Computed values

## cubic Y2O3 [Ia-3], F on O's site, charge 0, spin 1/2, about C1 symmetry, nucleus: Y with 5 O at 2.21 to 2.37 Å and 1 F at 2.60 Å, with the most spin
DD-PBE0 on HSE06 geometries results
remark: hardly checked against measurements for such a metal; this charge is never the stable one; the orbital term is left out, and may be large; the isotropic part lacks core polarization
⁸⁹Y isotropic hyperfine coupling constant: -67.9 MHz
axial component b of the ⁸⁹Y hyperfine tensor (where A∥ = a + 2b): -3.04 MHz